Simulation summary

CsLa2Ni4As4O2 (I4/mmm) | r²SCAN | formation energy from the elements: -1.43 eV/atom
tetragonal Mo5OsGaSi (P4mm) | GGA-PBEsol | formation energy from the elements: -0.06 eV/atom
hexagonal Co5Si (P63/mmc) | r²SCAN | formation energy from the elements: -0.09 eV/atom
tetragonal Ag7InP8N16 (P-4) | r2SCANh | formation energy from the elements: -0.15 eV/atom
orthorhombic SrSc2O4 (Pnma) | HSE | formation energy from the elements: -3.49 eV/atom
orthorhombic CdZn2Sn3N6 (C222) | r2SCAN+rVV10 | formation energy from the elements: -0.05 eV/atom
tetragonal Ga8Al7BiAs16 (I-42m) | HSE | formation energy from the elements: -0.44 eV/atom
orthorhombic Li2Te·2H2O (Cmmm) | r2SCAN+rVV10 | formation energy from the elements: -1.13 eV/atom
tetragonal Hf3Os2Tl (P4/mmm) | r²SCAN | formation energy from the elements: -0.46 eV/atom
orthorhombic Cs4GeSiAs4 (I222) | r²SCAN | formation energy from the elements: -0.58 eV/atom
monoclinic Zn4In3GaAs4Te4 (Cm) | r2SCAN+rVV10 | formation energy from the elements: -0.44 eV/atom
monoclinic YZrNi2 (P21/m) | r²SCAN | formation energy from the elements: -0.41 eV/atom
Al7As4PS3 (Pmc21) | r2SCAN+rVV10 | formation energy from the elements: -0.82 eV/atom
ScVO3 (Ibca) | r²SCAN | formation energy from the elements: -3.25 eV/atom
rhombohedral TlScO2 (R-3m) | r2SCAN+rVV10 | formation energy from the elements: -2.61 eV/atom
orthorhombic BiSbTe (Pnma) | r2SCAN+rVV10 | formation energy from the elements: -0.09 eV/atom
Sr2TaVO6 (I4/mmm) | r2SCAN+U | formation energy from the elements: -3.24 eV/atom
orthorhombic NaLiTa4Te3 (Cmcm) | r²SCAN | formation energy from the elements: -0.52 eV/atom
orthorhombic LaWO4 (Cmcm), non-spin-polarized | r²SCAN | formation energy from the elements: -2.96 eV/atom
rhombohedral In4GaAs5 (R3m) | HSEsol | formation energy from the elements: -0.34 eV/atom
orthorhombic ZrAgSb2 (Pmmn) | r²SCAN | formation energy from the elements: -0.37 eV/atom
orthorhombic MnAl2B (Pmmn) | r²SCAN | formation energy from the elements: -0.21 eV/atom
triclinic CuSeO4 (P-1) | r2SCANh | formation energy from the elements: -0.70 eV/atom; vs expt.: CuSeO4 (phase not stated): formation enthalpy = -114.36 kcal/mol (298 K)
Zr2TaC3 (Immm) | r²SCAN | formation energy from the elements: -0.93 eV/atom
monoclinic Hf17TiO19N11 (Cm) | r²SCAN | formation energy from the elements: -3.02 eV/atom
tetragonal AlGeTaO6 (P42nm) | r²SCAN | formation energy from the elements: -2.71 eV/atom
tetragonal Pa3Ge (I-42m) | r²SCAN | formation energy from the elements: -0.22 eV/atom
hexagonal CoGe (P63/mcm), non-spin-polarized | r²SCAN | formation energy from the elements: -0.07 eV/atom
4Hc-TaSe2 | r2SCAN+rVV10 | formation energy from the elements: -0.94 eV/atom
orthorhombic NaNiAl2 (Cmcm) | r²SCAN | formation energy from the elements: -0.18 eV/atom
rhombohedral ZrSbPS2 (R3m) | r2SCAN+rVV10 | formation energy from the elements: -1.02 eV/atom
Pb8Cr7OsO32 (P1) | r²SCAN | formation energy from the elements: -1.68 eV/atom